| Compound | Symmetry | System | Method | Remark | Result |
|---|---|---|---|---|---|
| amorphous SiO_x network with stoichiometry x = 1.5 (represented by Si₄₄O₆₆) | - | one N2 molecule, at one cell's bottleneck, in a ring of 7 Si and 7 O atoms, centred 2.27 Å from the nearest atom of the undisturbed glass, closest contact N to O 2.54 Å | transition-state theory on r²SCAN+rVV10 | not checked against measurements; the glass is a bond-switching model; the top is approximate, as no saddle converged; uncertain by an order of magnitude or more; a real film may be far more permeable | decadic logarithm of the gas permeability coefficient in mol·m⁻¹·s⁻¹·Pa⁻¹ for that cell at infinite dilution and 25 °C -31.9; decadic logarithm of the gas permeability coefficient in mol·m⁻¹·s⁻¹·Pa⁻¹ for that cell at infinite dilution and 200 °C -25.7; decadic logarithm of the gas permeability coefficient in mol·m⁻¹·s⁻¹·Pa⁻¹ for that cell at infinite dilution and 400 °C -22.5; decadic logarithm of the gas permeability coefficient in mol·m⁻¹·s⁻¹·Pa⁻¹ for that cell at infinite dilution and 900 °C -19.2 |
| TiSi (titanium monosilicide) | Pnma, orthorhombic | Ir diffusion by exchange with a vacancy, substituting for Ti, with an Ti vacancy partner, cell setting b < c < a | RPBE on r²SCAN geometries | the same calculation in r2SCAN missed its lab check | extrinsic diffusion activation energy (fixed vacancy concentration) 2.57 eV |